When an isolated pair of neutral Se and Zr atoms (lowest electronic state found, head-on collision, by centre-of-mass energy) is calculated with scalar-relativistic MP2 (remark: not checked against measurements; less sure, as one determinant describes the pair poorly), the distance of closest approach (at 100 eV) is 1.125 Å.
We ran B3LYP-D4/C-PCM with no outer waters on aqueous [In(C2H7NO)2(H2O)2]³⁺ (distorted octahedral, singlet, ligand bound by 2 alcohol OH and 2 amine N, protonated at coordinated alcohol O ×2; ligand, in any protonation state: ethanolamine) and found that its O-H bond length of the most positive H is 0.974 Å, its zero-point energy is 664.1 kJ/mol and its coordination number of In is 6.
We ran RPBE on Cu in the Mo Σ17 (530)[001] symmetric tilt GB (bcc) (one impurity atom per 0.87 nm²) (remark: the same calculation in r2SCAN missed its lab check) and found that its segregation energy from a substitutional site in bulk Mo (negative if bound) (most stable site) is -0.77 eV.
We ran r²SCAN ΔSCF on r²SCAN+rVV10 geometries on a surface Al atom (bonded to 3 O, and to O of the adsorbate; 0.5 Å above the adsorbate-free surface's top heavy atom) beside intact adsorbed CO2 on bare α-Al2O3(0001) (coverage 0.73 per nm²) and found that its core-level Al 2p3/2 binding-energy shift (relative to the substrate's own line) is 0.95 eV, its initial-state part of the Al 2p3/2 shift (relative to the substrate's own line) is 0.48 eV and its final-state (screening) part of the Al 2p3/2 shift (relative to the substrate's own line) is 0.47 eV.
When an isolated Ag⁰–Tl⁰ atom pair (state: lowest found, energy reference: free atoms) is calculated with scalar-relativistic LDA (remark: not checked against measurements), the interaction energy (0.9 Å apart) is 496.0 eV, the interaction energy (1 Å apart) is 316.5 eV and the interaction energy (1.1 Å apart) is 204.4 eV.
When a Ga atom (bonded to 5 O; 3.55 Å from the defect) at an O vacancy (charge 0; the missing O was bonded to 1 Ga and 2 Zn; nearest metals Zn at 1.3 Å, Ga at 1.8 Å, Zn at 2.8 Å, Ga at 3.0 Å and Zn at 3.1 Å) in a-Ga-Zn-O (cation ratio Ga:Zn = 2:1) is calculated with r2SCAN (remark: such values missed their lab check; a learned potential made the glass; includes a lasting rearrangement of the glass; the sign means little, as η is near 1), the quadrupole coupling C_Q of ⁷¹Ga is -15.5 MHz and the field-gradient asymmetry η is 0.98.
We ran LAK on r²SCAN geometries on an In atom (bonded to 5 O; 3.41 Å from the defect) at an O vacancy (charge 0; the missing O was bonded to 1 Ga and 3 Zn; nearest metals Zn at 1.7 Å, Zn at 1.8 Å, Ga at 1.8 Å, Zn at 2.6 Å and In at 3.4 Å) in glassy InGaZnO4 (remark: such values missed their lab check, which had only other elements; a learned potential made the glass) and found that its quadrupole coupling C_Q of ¹¹⁵In is -103 MHz.
When an ordered monolayer of the thiol C10H5F17S (R-SH → RS* + ½ H2, R = 1H,1H,2H,2H-perfluorodecyl) on clean Ag(111) (areal density 3.47 nm⁻², 1-molecule supercell) is calculated with r²SCAN+rVV10 on rev-vdW-DF2 geometries (remark: this kind of calculation missed its lab check; without the metal adatoms that real thiolates bind; such changes were mostly too negative), the change in work function on coating is 1.11 eV.
We ran ωB97M-V//PBE0-D3(BJ) on the gas-phase reaction SiHMe3 + H2O → SiHMe2(OH) + CH4 and found that its reaction enthalpy at 298 K is -98.9 kJ/mol, its Gibbs energy of reaction at 298 K and 1 bar is -101 kJ/mol, its Gibbs energy of reaction at 500 K and 1 bar is -101 kJ/mol and its Gibbs energy of reaction at 700 K and 1 bar is -102 kJ/mol.
When the aqueous oxidation of the Ge-H bond of Ge(SiH3)F2-H (a cluster model of SiGe) by peracetic acid (3 further explicit waters, etchant at 1 mol/L, multistep oxidation) is calculated with ωB97M-V/C-PCM//B3LYP-D4 (remark: this method missed its lab check; in ωB97M-V/SMD it lies below a neighboring minimum, so is no barrier from that side), the Gibbs energy of the first transition state relative to the separated reactants (Ge-O forms and H transfer, 25 °C) is 32.9 kJ/mol.
When Ni-site Al in the Σ5 (210)/[001] symmetric tilt GB of NiAl with the CsCl structure (boundary loaded with 1.36 solute atoms per nm²) is calculated with r2SCAN (remark: not checked against measurements), the segregation energy from the same sort of site in bulk NiAl (negative if bound) (most stable site) is -1.10 eV.
We ran transition-state theory on HSE06-D3(BJ)//r²SCAN+rVV10 on MoCl5 adsorbed on a full inhibitor layer of CF3COOH (bound by CF3COOH + NH2* → C2O2F3* + NH3; 3.4 per nm²) on amorphous Si3N4, surface groups: 4.3 NH2/nm² + 4.3 NH/nm² (1.16 nm² periodic slab model) (remark: not checked against measurements; one patch of a glass that a learned potential made; the slab has a lower form; with estimated vibrations) and found that its Arrhenius activation energy of molecular desorption (400 °C) is 0.50 eV, its log10 of the rate constant of molecular desorption in s⁻¹ (250 °C) is 11.7 and its log10 of the rate constant of molecular desorption in s⁻¹ (400 °C) is 12.8.